DFT results

Within transition-state theory on optB88-vdW//r2SCAN+rVV10, the reaction [C4H9O3P]H* + Ru(EtCp)2 → [C4H9O3P]Ru(EtCp)* + EtCpH (Ru(EtCp)2 = bis(ethylcyclopentadienyl)ruthenium) at a full inhibitor layer of butylphosphonic acid (bound by BuPO3H2 → PC4H10O3* + ½ H2; 5.4 per nm²), less one molecule per cell, on clean Cu(111) surface (at a gas pressure of 10 Pa, in a 1.48 nm² simulation cell) (remark: not checked against measurements; a higher saddle may lie on the way; no saddle was found; the products lie above the transition state; the reference layer relaxed to a lower form; with estimated vibrations) is found to have a log10 of the net rate per site in s⁻¹, ignoring competing reactions (150 °C) of -25.7, a log10 of the net rate per site in s⁻¹, ignoring competing reactions (250 °C) of -20.0 and a log10 of the net rate per site in s⁻¹, ignoring competing reactions (350 °C) of -16.1.
Within r2SCAN+rVV10, the reaction O-H* + Cu(hfac)2 → O-Cu(hfac)* + Hhfac (Cu(hfac)2 = bis(hexafluoroacetylacetonato)copper) on methylated a-SiO2 (SiOCH model) with 2.8 Si-CH3 and 1.4 OH per nm² (simulation cell cross-section 2.90 nm²) (remark: one patch of a glass that a learned potential made; the slab may have a lower form) is found to have a Bader charge of the reacting H atom at the transition state of 0.64 e and a Bader charge of the reacting Cu atom at the transition state of 1.25 e.
The reaction MoO2Cl2 → MoO2Cl* + Cl* at a full inhibitor layer of (dimethylamino)trimethylsilane (bound by SiMe3(NMe2) + F* → C2H6N* + SiC3H9F; 2.5 per nm²) on amorphous HfO2 with 6.7 × 10¹⁴ F atoms/cm² (simulation cell cross-section 1.19 nm²) was studied in optB88-vdW//r2SCAN+rVV10 (remark: not checked against measurements; one patch of a glass that a learned potential made; the slab has a lower form), where its reaction energy (from the separated reactants to the adsorbed products) equals -1.06 eV.
Within transition-state theory on rev-vdW-DF2//r2SCAN+rVV10, the reaction Ru(cymene)(chd) → Ru(chd)* + cymene* (Ru(cymene)(chd) = (1,3-cyclohexadiene)(p-cymene)ruthenium) at a full inhibitor layer of butanethiol (bound by BuSH → C4H9S* + ½ H2; 5.6 per nm²), less one molecule per cell, on bare TiN(100) surface (at a gas pressure of 10 Pa, in a 1.78 nm² simulation cell) (remark: not checked against measurements; a surface atom is drawn up, over an unknown barrier; from a constrained structure, not a true saddle; its electronic state is in doubt; the final products' energy is unknown; the reference layer relaxed to a lower form; with estimated vibrations) is found to have a log10 of the net rate per site in s⁻¹, ignoring competing reactions (150 °C) of -80.4, a log10 of the net rate per site in s⁻¹, ignoring competing reactions (250 °C) of -65.5 and a log10 of the net rate per site in s⁻¹, ignoring competing reactions (350 °C) of -55.4.
Tetrakis(dimethylamido)zirconium adsorbed on a full inhibitor layer of aniline (bound by aniline → C6H6N* + ½ H2; 2.7 per nm²), less one molecule per cell, on clean W(110) surface (simulation cell cross-section 1.48 nm²) was studied in transition-state theory on optB88-vdW//r2SCAN+rVV10 (remark: not checked against measurements; its electronic state is in doubt; with estimated vibrations), where its Arrhenius activation energy of molecular desorption (250 °C) equals 1.02 eV, its log10 of the rate constant of molecular desorption in s⁻¹ (150 °C) equals 6.8, its log10 of the rate constant of molecular desorption in s⁻¹ (250 °C) equals 9.2 and its log10 of the rate constant of molecular desorption in s⁻¹ (350 °C) equals 10.7.
Within transition-state theory on r2SCAN+rVV10, the reaction HfCl4 → HfCl3* + Cl* at a full inhibitor layer of isopropanol (bound by iPrOH → C3H7O* + ½ H2; 3.8 per nm²) on clean Ru(0001) surface (at a gas pressure of 10 Pa, in a 1.57 nm² simulation cell) (remark: not checked against measurements; from a constrained structure, not a true saddle; the inhibitors move aside, over an unknown barrier; the top may be a constrained point on the way into the layer; with estimated vibrations) is found to have a log10 of the net rate per site in s⁻¹, ignoring competing reactions (250 °C) of 1.0 and a log10 of the net rate per site in s⁻¹, ignoring competing reactions (350 °C) of 0.8.
Ge2H6 adsorbed on Si(110), with one H on each top Si atom (1.25 nm² cell, gas at 10 Pa) was studied in transition-state theory on ωB97M-V//r2SCAN+rVV10 (remark: not checked against measurements), where its log10 of the equilibrium fractional coverage by the intact molecule, ignoring reactions (250 °C) equals -9.0.